DFT results

We ran PBE0@PBE on the (001) surface plane of GeSiO4 (space group P2_1/c) (d_slab = 7.0 Å) and found that its calculated minimum direct band gap is 5.610 eV.

We ran r2SCAN on the (100) surface plane of Cd5S3Se2 (space group I-4m2) (d_slab = 6.3 Å) and found that its calculated minimum direct band gap is 1.932 eV.